Q: What does DFT (PBEsol) give for the (11-20) surface of MgZnSe2 (R3m) (4.1 Å film)?
A: The γ_surf is 0.37 J m-2.

Task: estimate the DFT (PBEsol) result for aluminum incorporated on the scandium sublattice (Al_Sc) in zinc-blende ScN (F-43m, #216) (substitution level 1/16).
Answer: substitution energy E_sub 1.04 eV